Computed values

## Pd3Bi2CuSn2 (space group Pmm2)
MACE-MPA-0 (machine-learned potential) results
formation energy: -0.16 eV/atom

## Ag₃CuIn₈ (space group C222), -1.5% biaxial strain parallel to (001)
DFT (r2SCAN) results
lattice constant a: 5.451 Å
lattice constant b: 9.539 Å
lattice constant c: 9.795 Å
density: 8.515 g/cm³
mean distance to the nearest neighbour: 2.833 Å
shortest distance from In to its first shell of neighbours: 2.870 Å

## La₂RuAlO₆ (space group P4/mmm), pressure: 6 GPa
DFT (PBEsol) results
calculated band gap: 0.00 eV

## NbRu₂Al (space group Fm-3m)
DFT (PBE) results
density of states within about 0.2 eV of the Fermi level: 0.075 states/eV per atom
shear modulus (Hill average): 118.4 GPa
Young's modulus (Hill average): 303.3 GPa
elastic constant C11: 399.5 GPa
elastic constant C12: 146.3 GPa
elastic constant C44: 113.2 GPa

## Mg₂GeSiN₄ (space group Pc), pressure: 10 GPa
DFT (PBEsol) results
volume: 10.6 Å³/atom

## CdSnO₂ (space group P4mm), lattice parameters set to MgSnO₂ values
r²SCAN+rVV10 results
calculated smallest direct gap: 1.214 eV

## Hf3Se2S4 (space group P-1)
WC results
hole mass (harmonic mean over directions): 0.702 m_e

## Fe₂CoMn₂ (space group I4mm)
PET-OMat-S (machine-learned potential) results
formation energy: 0.05 eV/atom

## CSi₂ (space group P-3m1), -0.75% axial strain in the [11-20] direction
Tersoff (force field) results
energy relative to the unstrained cell: 0.677 meV/atom
uniaxial stress, positive in tension: -2.242 GPa

## TaNbW₂ (space group C2/m), ordering with C2/m symmetry, 67% of pairs unlike
SCAN results
density of states within about 0.4 eV of the Fermi level: 0.633 states/eV per atom

## MoSnS2Se2 (space group P3m1), on the lattice of ZrSnS2Se2
LAK results
density of states within about 0.4 eV of the Fermi level: 0.288 states/eV per atom
spin polarisation near the Fermi level: 90.83 %
largest spin moment on one atom: 2.126 μB

## CsScCl₄ (space group P4₂/nmc), -2% biaxial strain parallel to (001)
rev-vdW-DF2 results
hole mass (harmonic mean over directions): 1.907 m_e